First-principles data

compound, space group, system, method, E_vac − E_VBM [eV]
Rb2S, -, "(111) film, about 9 Å thick, with Na for the outermost Rb", WC, 3.74
InAl4P5, "R3m, rhombohedral", "(11-20) surface plane, 7.8 Å thick film", PBE+D3, 5.73
InS, "P63/mmc, hexagonal", "2D slab, thickness of 4 layers", PBE+D3(BJ), 5.92
Ge5Si, "I-4m2, tetragonal", "(100) surface plane, hydrogen-terminated film, 4.0 Å thick", GGA-PBE, 4.96